Simulation summary

r2SCAN predicts that rhombohedral AgPt3F18 in R-3 has a volume of 19.1 Å³ per atom.
r2SCAN+U+rVV10 gives Cu3Si4O10(OH)2 in P-1 a barrier to sliding of 4.66 meV/Å² and a barrier to sliding, at the harder gap if there are two of 4.66 meV/Å².